formula & space group & system & method & remark & ²⁹Si Fermi contact term [MHz] & b(²⁹Si) (A∥ = a + 2b) [MHz] \\
\hline
diamond cubic elemental silicon & Fd-3m & C-S pair (CSi–SSi), charge +1, spin 1/2, about C3v symmetry, nucleus: Si with 4 Si at 2.34 to 2.41 Å, 3.75 Å from the atom with the most spin, mean of 6 alike & HSE06 & sensitive to the k-mesh; the isotropic part lacks core polarization & -10.4 & -1.52 \\
4H-SiC & P63mc & N on C's site next to a vacancy of Si, 4H polytype, charge -1, spin 1, on the hexagonal site of C and the quasi-cubic site of Si, about Cs symmetry, nucleus: Si with 4 C at 1.84 to 1.90 Å, 1.84 Å from the atom with the most spin, mean of 2 alike & DD-PBE0 on HSE06 geometries & the isotropic part lacks core polarization & 10.1 & -0.69 \\